DFT results

Hf/1T-ZrS2 monolayer (single adatom)
functional: r2SCAN+rVV10
remark: this method missed its lab check on metal adatoms
atomic adsorption energy with respect to the isolated atom (negative means binding): -5.551 eV

wurtzite ZnO (space group P63mc, #186), Os_Zn center, charge +1, spin 3/2, about Cs symmetry, nucleus: Os with 5 O at 1.96 to 2.25 Å, part of the defect and with the most spin
functional: DD-PBE0 on HSE06 geometries
remark: transition-metal guests' couplings missed their lab check; the ground state is unsure; the orbital term is left out, and may be large; the isotropic part lacks core polarization
dipolar hyperfine coupling constant T of ¹⁸⁹Os (A∥ = A_iso + 2T): 32.1 MHz